DFT results

B2GP-PLYP-D3(BJ)//ωB97X-D3(BJ) gives the gas-phase dissociative electron attachment e⁻ + AsH2Br → AsHBr + H⁻ (remark: not checked against measurements) a reaction threshold energy from thermochemistry at 0 K of 2.33 eV.